First-principles data

At the r2SCAN level, a Se_Te center (6-fold site) in Nb3Te4 (space group P6_3/m) (1 in every 16 substituted) shows a DOS near EF (about ±0.4 eV) of 0.399 states/eV per atom. At the r2SCAN level, an In_Ga center in Y2ScGa2 (space group P4/mbm) (1 in every 12 substituted) shows a DOS near EF (about ±0.4 eV) of 0.880 states/eV per atom. According to TASK, a Ta_Zr center in ZrCu2Sn (space group P6_3/mmc) (1 in every 8 substituted) has a DOS near EF (about ±0.4 eV) of 0.334 states/eV per atom. At the PBEsol level, HfNb2AlC2 (space group P63/mmc) shows a DOS near EF (about ±0.4 eV) of 0.304 states/eV per atom. According to r2SCAN, Au substituting for Ag (next to 6 Ag and 6 Co) in Co5Ag2Cu (space group P3m1) (12.5% Au) has a DOS near EF (about ±0.4 eV) of 0.647 states/eV per atom, a near-EF spin polarization of -56.28 %, a net spin magnetic moment per cell of 36.08 μ_B and a maximum site-projected spin moment of 1.972 μ_B. According to PBEsol, a H_C center (next to 5 Ti and 1 Zr) in TiZrCN (space group P4mm) (1 in every 8 substituted) has a DOS near EF (about ±0.4 eV) of 0.329 states/eV per atom. At the r²SCAN+SOC level, CaHfIr (space group P4/nmm) shows a DOS near EF (about ±0.4 eV) of 0.849 states/eV per atom. According to rMS-RPBEl, Ta2Nb2Ir (space group Fmmm) has a DOS near EF (about ±0.4 eV) of 0.666 states/eV per atom. According to HISS, L12 Ni3Sn (space group Pm-3m) has a DOS near EF (about ±0.4 eV) of 0.421 states/eV per atom. At the PBEsol level, a Pt_Au^{×} center in Pt2Au2Cu3 (space group P-1) (cell size N_atoms = 28) shows a DOS near EF (about ±0.4 eV) of 0.492 states/eV per atom. According to r²SCAN+D3(BJ)+SOC, V2Pd (space group Fd-3m) (remark: doubtful: the average over energy may be far from the value at the Fermi level itself, and can even change the other way) has a DOS near EF (about ±0.4 eV) of 0.887 states/eV per atom. At the optB88-vdW level, a substitutional vanadium impurity at the Nb site in TaNbC (space group P3m1) (dopant: V, 16.7%) shows a DOS near EF (about ±0.4 eV) of 0.413 states/eV per atom. According to r2SCAN, a Va_Si^{×} center in MgRhSi2 (space group Cmcm) (cell size N_atoms = 32) has a DOS near EF (about ±0.4 eV) of 0.273 states/eV per atom. At the r2SCAN level, DyTl3 (space group Pm-3m) shows a DOS near EF (about ±0.4 eV) of 1.291 states/eV per atom and a maximum site-projected spin moment of 4.447 μ_B. According to r2SCAN, a neutral As-on-Sb antisite in Hf4Sb2AsP (space group P-3m1) (32-atom cell) (remark: doubtful) has a DOS near EF (about ±0.4 eV) of 0.253 states/eV per atom. At the HSE06 level, In substituting for Ge (next to 3 Ge, 5 Mo and 2 Si) in Mo3Ge4Si2 (space group C2/m) (1 in 12) shows a DOS near EF (about ±0.4 eV) of 0.196 states/eV per atom. At the r²SCAN+rVV10 level, HfZr3Co4Ni4In4 (space group P-43m) shows a DOS near EF (about ±0.4 eV) of 0.287 states/eV per atom, a near-EF spin polarization of 37.65 % and a maximum site-projected spin moment of 1.589 μ_B. At the PBEsol level, LaTi2Rh2 (space group I4/mmm) shows a DOS near EF (about ±0.4 eV) of 0.900 states/eV per atom. At the r²SCAN+rVV10 level, a Va_Si^{×} center in PtAl4Si (space group P4/mmm) (cell size N_atoms = 24) shows a DOS near EF (about ±0.4 eV) of 0.277 states/eV per atom. According to PBEsol, a Ni_Rh center in Hf3FeRh2 (space group P4/mmm) (1 in every 8 substituted) has a DOS near EF (about ±0.4 eV) of 0.767 states/eV per atom, a near-EF spin polarization of 11.64 % and a maximum site-projected spin moment of 0.794 μ_B. According to MS1, Co2IrCu3Al3 (space group Fmm2) has a DOS near EF (about ±0.4 eV) of 0.468 states/eV per atom. At the HSE06 level, V substituting for Ge in Sc5Ge3 (space group P63/mcm) (1 in 12) shows a DOS near EF (about ±0.4 eV) of 0.433 states/eV per atom, a near-EF spin polarization of -13.79 %, a net spin magnetic moment per cell of 4.146 μ_B and a maximum site-projected spin moment of 2.975 μ_B. At the r2SCAN level, P substituting for Te (site 1 of 3) in Pt3PdTe8 (space group C2/m) (1 in 24) shows a DOS near EF (about ±0.4 eV) of 0.351 states/eV per atom. According to r2SCAN, an Ag_Rh center in ScRhPtSn (space group I-4m2) (1 in every 8 substituted) has a DOS near EF (about ±0.4 eV) of 0.478 states/eV per atom. At the r2SCAN level, a neutral Pt vacancy in YPt2Al3 (space group P-3m1) (54-atom cell) (remark: doubtful) shows a DOS near EF (about ±0.4 eV) of 0.360 states/eV per atom. At the HISS level, Yb5Si3 (space group P6_3/mcm) shows a DOS near EF (about ±0.4 eV) of 0.748 states/eV per atom. At the mBEEF level, a Li_Fe center (4-fold site) in Fe3O4 (space group I4_1/amd) (1 in every 12 substituted) shows a DOS near EF (about ±0.4 eV) of 0.432 states/eV per atom, a near-EF spin polarization of -99.70 %, a net spin magnetic moment per cell of 53 μ_B and a maximum site-projected spin moment of 4.120 μ_B. At the r2SCAN level, a Va_F^{×} center (site 1 of 2) in CsPd2F5 (space group C2/c) (cell size N_atoms = 32) shows a DOS near EF (about ±0.4 eV) of 0.264 states/eV per atom. According to r²SCAN+rVV10, Ir2Ni4In2C (space group P4/mmm) (remark: doubtful: the average over energy may be far from the value at the Fermi level itself, and can even change the other way) has a DOS near EF (about ±0.4 eV) of 0.469 states/eV per atom. According to LDA, a Va_Al^{×} center (4-fold site) in Y2AgZn4Al3 (space group P-4m2) (cell size N_atoms = 30) has a DOS near EF (about ±0.4 eV) of 0.462 states/eV per atom. At the HSE06 level, a Va_Sn^{×} center in Ni3InSn2 (space group P6/mmm) (cell size N_atoms = 36) shows a DOS near EF (about ±0.4 eV) of 0.333 states/eV per atom. According to r2SCAN, a Ti_Nb^{×} center in HfNb2Ti3C6 (space group C2/m) (cell size N_atoms = 36) has a DOS near EF (about ±0.4 eV) of 0.240 states/eV per atom.